We ran r²SCAN+rVV10 on Cu3In3Se4Br4 (P-4) and found that its mh* along the heaviest direction is 8.95 m_0, its vertical energy spacing from the valence band edge to the next band below is 0.00 eV, its smallest splitting between the lowest and next conduction bands near the conduction band minimum is 1.27 eV, its closest approach in energy of the top valence band to the next lower band around the VBM is 0.00 eV and its average in-plane electron effective mass is 0.14 m_0.
We ran r²SCAN+rVV10 on ordered Ta0.5Nb0.5S3 (P-1) and found that its mh* along the heaviest direction is 9.24 m_0, its vertical energy spacing from the valence band edge to the next band below is 0.67 eV, its smallest splitting between the lowest and next conduction bands near the conduction band minimum is 0.05 eV, its closest approach in energy of the top valence band to the next lower band around the VBM is 0.04 eV and its average in-plane electron effective mass is 0.41 m_0.